Compound	Space group	Case	Theory	Remark	Result
4H-SiC	P63mc	vacancy–titanium defect pair (Vac_Si–Ti_Si), on the hexagonal site of Si and the quasi-cubic site of Si, net spin 3 μB at charge -1 and 2 μB at charge -2	DD-r2SCAN	the same atoms are lower as another defect; the spin is unsure; the carrier moves to other atoms on the way, and a lower barrier may exist; from an extrapolated curve; such barriers missed their lab check, and real ones can be far lower	classical electron capture barrier at charge -1 from the configuration coordinate diagram 1.45 eV
zinc-blende GaAs	F-43m	S on As's site next to interstitial H, net spin 0 μB at charge +2 and 1 μB at charge +1, in a metastable form at charge +2	r2SCAN meta-GGA	one charge is never the lowest (negative U); the pair isn't bound at some charges; the carrier changes its orbital on the way; from an extrapolated curve; such barriers missed their lab check, and real ones can be far lower	classical electron capture barrier at charge +2 from the configuration coordinate diagram 0.01 eV
wurtzite ZnO	P63mc	As on O's site, net spin 1 μB at charge 0 and 0 μB at charge -1	HISS	such barriers missed their lab check, and real ones can be far lower	classical electron capture barrier at charge 0 from the configuration coordinate diagram 0.02 eV; Marcus electron-capture barrier, q = 0 0.02 eV; hole capture barrier from Marcus theory (initial charge state -1) 1.13 eV
rutile GeO2	P42/mnm	Fe on Ge's site, net spin 4 μB at charge 0 and 5 μB at charge -1, in a metastable form at charge 0	HSE06 hybrid DFT	such barriers missed their lab check, and real ones can be far lower	classical electron capture barrier at charge 0 from the configuration coordinate diagram 0.47 eV; Marcus electron-capture barrier, q = 0 0.70 eV; hole capture barrier from Marcus theory (initial charge state -1) 0.00 eV
monoclinic HfO2	P21/c	Ca on Hf's site next to a vacancy of O, on the O site with 3 Hf neighbours at a mean 2.08 Å, net spin 1 μB at charge +1 and 0 μB at charge 0	r2SCAN meta-GGA	one charge is never the lowest (negative U); one charge would lose its carrier to a band; the host also self-traps holes; from an extrapolated curve; such barriers missed their lab check, and real ones can be far lower	classical thermal barrier for hole capture from the 1D configuration-coordinate model, starting charge state 0 0.21 eV; hole capture barrier from Marcus theory (initial charge state 0) 0.24 eV
periclase (MgO)	-	substitutional titanium on the magnesium site (Ti_Mg), net spin 1 μB at charge +1 and 2 μB at charge 0	HISS	the carrier changes its orbital on the way; from an extrapolated curve; such barriers missed their lab check, and real ones can be far lower	classical electron capture barrier at charge +1 from the configuration coordinate diagram 0.16 eV
wurtzite GaN	P63mc	Zn on Ga's site next to a vacancy of Ga, net spin 2 μB at charge 0 and 3 μB at charge -1, in a metastable form at charge 0	DD-r2SCAN	the same atoms are lower as another defect; may be a broken-symmetry spin state; the spin is unsure; the carrier changes its orbital on the way; from an extrapolated curve; such barriers missed their lab check, and real ones can be far lower	classical thermal barrier for hole capture from the 1D configuration-coordinate model, starting charge state -1 0.26 eV
β-Ga2O3	C2/m	N on O's site next to a vacancy of Ga, on the Ga site with 4 O neighbours at a mean 1.84 Å and the O site with 3 Ga neighbours at a mean 1.87 Å, net spin 0 μB at charge +2 and 1 μB at charge +1	DD-r2SCAN	one charge is never the lowest (negative U); the same atoms are lower as another defect; it has rearranged away from the named sites; the host also self-traps holes; such barriers missed their lab check, and real ones can be far lower	classical thermal barrier for hole capture from the 1D configuration-coordinate model, starting charge state +1 0.36 eV; hole capture barrier from Marcus theory (initial charge state +1) 0.30 eV
sapphire (Al2O3)	-	substitutional rhenium on the aluminum site (Re_Al), net spin 1 μB at charge -3 and 0 μB at charge -4	DD-r2SCAN	one charge is never the lowest (negative U); an unsure charge correction; such barriers missed their lab check, and real ones can be far lower	classical electron capture barrier at charge -3 from the configuration coordinate diagram 0.16 eV; Marcus electron-capture barrier, q = -3 0.05 eV
indium gallium zinc oxide (InGaZnO4)	P2/m	fluorine–lithium defect pair (F_i–Li_Zn), with its cations ordered, net spin 1 μB at charge -1 and 0 μB at charge -2	DD-r2SCAN	the pair isn't bound at some charges; such barriers missed their lab check, and real ones can be far lower	classical electron capture barrier at charge -1 from the configuration coordinate diagram 0.02 eV; Marcus electron-capture barrier, q = -1 0.05 eV; hole capture barrier from Marcus theory (initial charge state -2) 0.09 eV
2H-AlN	-	substitutional gold on the aluminum site (Au_Al), net spin 3 μB at charge +1 and 2 μB at charge 0	HSE06 hybrid DFT	such barriers missed their lab check, and real ones can be far lower	classical thermal barrier for hole capture from the 1D configuration-coordinate model, starting charge state 0 0.20 eV; hole capture barrier from Marcus theory (initial charge state 0) 0.20 eV
monoclinic ZrO2	P21/c	As on O's site, on the O site with 4 Zr neighbours at a mean 2.21 Å, net spin 1 μB at charge +4 and 0 μB at charge +3	r2SCAN meta-GGA	it has rearranged away from the named sites; one charge is never the lowest (negative U); such barriers missed their lab check, and real ones can be far lower	classical electron capture barrier at charge +4 from the configuration coordinate diagram 1.81 eV; Marcus electron-capture barrier, q = +4 1.81 eV